| Compound | System | Functional | Remark | Result |
|---|---|---|---|---|
| amorphous In-Ga-Zn oxide (In:Ga:Zn = 1:3:2) | O atom (bonded to 1 In and 2 Ga; 2.95 Å from the defect) at interstitial H (charge +1; as a hydroxyl; nearest metals Zn at 2.4 Å, Zn at 2.5 Å, In at 2.6 Å, Zn at 2.7 Å and Zn at 3.0 Å) | DFT (r2SCAN) | such values missed their lab check; a learned potential made the glass | ¹⁷O NMR quadrupolar coupling parameter C_Q 5.26 MHz; asymmetry parameter η of the electric field gradient tensor 0.86 |
| amorphous InGaZnO4 | O atom (bonded to 2 Ga and 1 Zn; 3.86 Å from the defect) at interstitial H (charge +1; as a hydroxyl; nearest metals Zn at 2.4 Å, Zn at 2.5 Å, Zn at 2.5 Å, In at 2.7 Å and Ga at 2.9 Å) | DFT (r2SCAN) | such values missed their lab check; a learned potential made the glass | ¹⁷O NMR quadrupolar coupling parameter C_Q 4.74 MHz; asymmetry parameter η of the electric field gradient tensor 0.29 |
| amorphous In-Ga oxide (In:Ga = 3:1) | O atom (bonded to 2 In and 2 Ga; to 1 In and 2 Ga without the defect; 3.97 Å from the defect) at an O vacancy holding one H (charge -1; as H on metal; the missing O was bonded to 2 In and 1 Ga; nearest metals In at 2.0 Å, In at 2.0 Å, In at 3.4 Å, In at 3.4 Å and In at 3.5 Å) | HSE06 on r²SCAN geometries | such values missed their lab check; a learned potential made the glass; metals trap two of the electrons, and in HSE06 such forms are almost never as stable as charge +1 | ¹⁷O NMR quadrupolar coupling parameter C_Q 2.30 MHz |
| In-Zn-O in the amorphous phase (In:Zn at. ratio 1:1) | O atom (bonded to 2 In and 2 Zn at 1.97 to 2.24 Å), melt-quench model no. 3, without defects | DFT (r2SCAN) | such values missed their lab check; a learned potential made the glass | ¹⁷O NMR quadrupolar coupling parameter C_Q 2.16 MHz; asymmetry parameter η of the electric field gradient tensor 0.71 |
| amorphous InGaZnO_x (In/Ga/Zn molar ratio 3/1/1) | O atom (bonded to 4 In; 2.73 Å from the defect) at an O vacancy holding two H (charge 0; as two H on metals; the missing O was bonded to 1 In and 3 Zn; nearest metals Zn at 1.9 Å, Zn at 2.1 Å, In at 2.1 Å, Zn at 2.8 Å and Zn at 3.3 Å) | DFT (r2SCAN) | such values missed their lab check; a learned potential made the glass; the sign means little, as η is near 1 | ¹⁷O NMR quadrupolar coupling parameter C_Q -2.99 MHz; asymmetry parameter η of the electric field gradient tensor 0.91 |
| amorphous InGaZnO_x (In/Ga/Zn molar ratio 2/2/1) | O atom (neighbours Ga at 1.84 Å (which has 4 O), Ga at 1.87 Å (4 O), Ga at 1.88 Å (4 O); 2.75 Å from the defect) at interstitial H (charge -1; as H on metal; nearest metals Ga at 1.8 Å, Zn at 1.9 Å, In at 2.0 Å, Ga at 3.3 Å and Zn at 3.7 Å) | LAK on r²SCAN geometries | such values missed their lab check; a learned potential made the glass; usually not the lowest form at this charge | ¹⁷O NMR quadrupolar coupling parameter C_Q 5.00 MHz; asymmetry parameter η of the electric field gradient tensor 0.10 |
| In-Zn-O in the amorphous phase (In:Zn at. ratio 1:2) | O atom (neighbours Zn at 1.92 Å (which has 3 O), Zn at 1.96 Å (4 O), Zn at 2.03 Å (4 O), Zn at 2.06 Å (5 O); 2.75 Å from the defect) at an O vacancy (charge +2; the missing O was bonded to 1 In and 3 Zn; nearest metals In at 2.3 Å, Zn at 2.4 Å, Zn at 2.5 Å, Zn at 2.7 Å and Zn at 3.3 Å) | HSE06 on r²SCAN geometries | such values missed their lab check; a learned potential made the glass | ¹⁷O NMR quadrupolar coupling parameter C_Q 3.29 MHz; asymmetry parameter η of the electric field gradient tensor 0.13 |
| amorphous InGaZnO_x (In/Ga/Zn molar ratio 2/1/1) | O atom (of a hydroxyl; neighbours Ga at 1.87 Å (which has 4 O), Ga at 1.94 Å (6 O); H at 1.007 Å; 1.01 Å from the defect) at interstitial H (charge +1; as a hydroxyl; nearest metals Ga at 2.3 Å, In at 2.4 Å, Ga at 2.5 Å, Ga at 2.8 Å and In at 3.0 Å) | HSE06 on r²SCAN geometries | such values missed their lab check; a learned potential made the glass | ¹⁷O NMR quadrupolar coupling parameter C_Q 6.11 MHz; asymmetry parameter η of the electric field gradient tensor 0.36 |
| amorphous In-Zn oxide (In:Zn = 1:3) | O atom (bonded to 1 In and 3 Zn; 2.72 Å from the defect) at an O vacancy (charge +2; the missing O was bonded to 4 Zn; nearest metals Zn at 2.4 Å, Zn at 2.5 Å, Zn at 2.5 Å, Zn at 2.6 Å and Zn at 2.8 Å) | LAK on r²SCAN geometries | such values missed their lab check; a learned potential made the glass | ¹⁷O NMR quadrupolar coupling parameter C_Q 1.34 MHz |